Computed values

1. ZnSnO3 (C2/m), +3% strain applied along the [001] axis: PBE lattice constant a 12.90 Å, lattice constant b 3.271 Å, lattice constant c 6.360 Å, density 5.955 g/cm³, mean distance to the nearest neighbour 1.995 Å, shortest distance from O to its first shell of neighbours 1.938 Å
2. Sn3SO6 (Cmcm), at 2 GPa: LDA lattice constant a 9.848 Å, lattice constant b 11.07 Å, lattice constant c 5.555 Å, density 5.312 g/cm³, mean distance to the nearest neighbour 1.822 Å, mean distance from the Sn site to its first shell of neighbours 2.285 Å [measured: Sn3SO6 (orthorhombic) at ambient pressure: density = 4.48 g/cm³]